monoclinic P21/c Hf0.5Zr0.5O2 doped with 6.25% Ge on the cation sites, clamped to the polar phase's (111) plane at 0% biaxial strain, in its own lowest orientation, one quasi-random Hf15Zr15Ge2O64 cell by r2SCAN+rVV10 (remark: the monoclinic phase is strongly distorted) → mean Bader charge of Ge 2.52 e, mean Bader charge of Hf 2.73 e, mean Bader charge of Zr 2.69 e, mean Bader charge of O -1.35 e
monoclinic (P21/c) ZrO2 with Ge on 6.25% of the cation sites, clamped to the polar phase's (111) plane at +2% biaxial strain, in its own lowest orientation, one quasi-random Zr30Ge2O64 cell by r2SCAN+rVV10 → mean Bader charge of Ge 2.51 e, mean Bader charge of Zr 2.68 e, mean Bader charge of O -1.33 e